Si2BP (R3m) was studied in r²SCAN, where its ρ_calc equals 2.58 g/cm^3, its E_coh per atom equals 4.69 eV/atom and its DOS at the Fermi level equals 0.019 per eV per atom.